Computed values

crystal	case	functional	remark	result
Al$_3$Sc	A-type step on the (111) surface, L12 structure, unreconstructed, one layer high, from the vicinal (112) surface with terraces 6.7 Å wide, second lowest-energy edge termination in PBEsol at midway chemical potentials, whose least coordinated atom is Al with 7 neighbours, with 0.33 fewer Sc atoms per period than the crystal and its terraces would have	RPBE on rescaled PBEsol geometries	the same calculation in r2SCAN+rVV10 missed its lab check	step formation energy per period (chemical potentials midway between the pure elements' limits) 801 meV; step formation energy per length (chemical potentials midway between the pure elements' limits) 136.9 meV/Å; step formation energy per period (Al-rich, at pure Al's chemical potential) 512 meV; step formation energy per period (Sc-rich, at pure Sc's chemical potential) 1091 meV
reaction Ru(EtCp)2(g) + 37 O3(g) → Ru(s) + 14 CO2(g) + 37 O2(g) + 9 H2O(g)	-	optB88-vdW//rev-vdW-DF2	this method missed its lab check, putting depositions too far uphill	electronic reaction energy -126.61 eV; reaction free energy with each gas at 1 bar (200 °C) -141.29 eV; reaction free energy with each gas at 1 bar (300 °C) -144.48 eV; reaction free energy with each gas at 1 bar (400 °C) -147.59 eV